First-principles data

Compound  Symmetry  Case  Theory  Result
Sr3SbN  P63/mmc  -  r2SCAN+rVV10  mean Bader charge (Sr) 1.34 e; mean Bader charge (Sb) -2.10 e; mean Bader charge (N) -1.93 e
Y3CTe  Cmcm, #63  -  DFT (r2SCAN)  bulk modulus 74 GPa
Na3BiSiO4(CO3)  P2_1/m, #11  -  r2SCAN shifted to the HSE06 gap  refractive index at 589 nm (along b) 1.77; refractive index at 589 nm (at 22° from a) 1.78; refractive index at 589 nm (at 20° from c) 1.81
YScMo2  P4mm  -  DFT (r2SCAN)  states at the Fermi level 0.87 per eV per atom
Hf4NiZn intermetallic  P4/mcc, #124  -  DFT (r2SCAN)  volume 18.6 Å³/atom
calcium nickel rhodium arsenide CaNiRhAs2  I-4m2, #119  -  DFT (r2SCAN)  mean Bader basin volume (Ca) 13.5 Å³; mean Bader basin volume (Ni) 13.6 Å³; mean Bader basin volume (Rh) 18.8 Å³; mean Bader basin volume (As) 20.5 Å³
C12H9AgN4O3  P-1, #2  -  r2SCAN+rVV10  electrons per atom (filled shells, N 2p) 3.1; band centre from the valence band top (filled shells, N 2p) -6.09 eV; electrons per atom (filled shells, H 1s) 0.7; band centre from the valence band top (filled shells, H 1s) -6.73 eV
MnSnTeO6  P-31c, #163  -  r2SCAN+U  bulk modulus 127 GPa
strontium ruthenium iridium oxide SrRuIrO6  P312, #149  -  DFT (r2SCAN)  hole mass (in the ab plane) 19 m_e; hole mass (along c) 29 m_e
potassium thallium strontium bromide KTl2SrBr5  Cmc2_1, #36  -  r2SCAN+rVV10  volume 36.8 Å³/atom
Ag3In intermetallic  P6_3/mmc, #194  -  DFT (r2SCAN)  mean Bader charge (Ag) -0.14 e; mean Bader charge (In) 0.42 e
cadmium orthophosphate (Cd3(PO4)2)  P2_1/c, #14  -  DFT (r2SCAN)  mean Bader basin volume (Cd) 15.3 Å³; mean Bader basin volume (P) 2.8 Å³; mean Bader basin volume (O) 15.0 Å³
palladium aluminum chromium oxide PdAlCrO6  P4_2nm, #102  -  DFT (r2SCAN)  Neel temperature 14 K; mean field temperature 25 K; Curie Weiss temperature -5.5 K; magnon bandwidth 30 meV; fastest magnon speed 3.9 km/s; slowest magnon speed 2.9 km/s
Y2Mg3Cu9 intermetallic  C222, #21  -  DFT (r2SCAN)  electrons per atom (filled shells, Y 4d) 2.5; band centre from the Fermi level (filled shells, Y 4d) -2.44 eV; electrons per atom (filled shells, Cu 3d) 9.8; band centre from the Fermi level (filled shells, Cu 3d) -3.12 eV
RbMgZrSe3  P21/m  -  r2SCAN+rVV10  formation energy -1.49 eV/atom
Ti2MnPt  P4/mmm  -  DFT (r2SCAN)  mean spins within spheres (Mn) 2.96 μB
La2Ir4SnGe3  P-4m2  119Sn Mössbauer spectrum  DFT (r2SCAN)  isomer shift against CaSnO3 or SnO2 (Sn) 1.57 mm/s; quadrupole splitting (Sn) 0.93 mm/s; field gradient Vzz (Sn) -11.3 ×10²¹ V/m²; field gradient's asymmetry (Sn) 0.00
CaPt2Sn2  P4/nmm  -  DFT (r2SCAN)  absorption of a small sphere in water (400 to 700 nm) 31 μm²/μm³; absorption of a small sphere in water (700 to 1350 nm) 5.0 μm²/μm³
C28H32N6  P-1, #2  -  r2SCAN+rVV10  hole mass (at 4° from [110]) 16 m_e
HfAu2Zn intermetallic  P4/mmm, #123  -  DFT (r2SCAN)  interband ε2 (3 eV) 13; interband ε2 (5 eV) 8.5
In2SiTe6  C2/c, #15  -  r2SCAN+rVV10  shear modulus 10.5 GPa; Young's modulus 26.0 GPa; Poisson ratio 0.24; density 5.04 g/cm³; hydrostatic bulk modulus 11.4 GPa; universal anisotropy index 3.3
calcium niobium fluoride CaNb2F12  C2, #5  -  r2SCAN+rVV10  electrons per atom (filled shells, Nb 4d) 2.2; band centre from the valence band top (filled shells, Nb 4d) -2.76 eV; electrons per atom (filled shells, F 2p) 5.5; band centre from the valence band top (filled shells, F 2p) -1.20 eV
RuAsP  Pmn2_1, #31  -  DFT (r2SCAN)  quadrupole coupling size (As) 140 MHz; highest NQR line (As) 77.6 MHz; field gradient Vzz (P) -7.86 ×10²¹ V/m²; field gradient's asymmetry (P) 0.33
LiRuTeO6  P4_2nm, #102  -  DFT (r2SCAN)  energy above hull 2 meV/atom; cohesive energy 4.28 eV/atom; density 5.78 g/cm³; formation energy with spin-orbit coupling -1.252 eV/atom